DFT results

ZrSeS/Bi₂Te₃ heterobilayer by HSE06 with r²SCAN's spin-orbit shift => calculated upper sheet's gap 1.38 eV